| formula | symmetry | case | functional | calculated band gap [eV] |
|---|---|---|---|---|
| orthorhombic MnCoSi | Pnma | +2% biaxial strain in the (001) plane | PBEsol+DMFT | 0.00 |
| rhombohedral NiPbH6 | R-3m, #166 | -2.4% isotropic strain within the (10-10) plane | revTPSS | 2.44 |
| tetragonal SrMgSb | I4/mmm, #139 | lattice parameters set to CaMgSb values | hybrid DFT (HSE06) | 0.00 |
| hexagonal FeWP2 | P63/mmc, #194 | - | PBEsol+DMFT | 0.00 |